{"formula": "F6MnSn", "sg": "R-3", "case": "(0001)-oriented surface, outermost layer a half layer of Mn, subsurface 3 F, from the bulk band edges", "xc": "HSE06", "ionization energy [eV]": 9.13}
{"formula": "As2CdSr2", "sg": "Cmc2_1", "case": "(100)-oriented surface, outermost layer As2CdSr2, subsurface As2CdSr2, from the bulk band edges", "xc": "HSE06", "ionization energy [eV]": 4.10}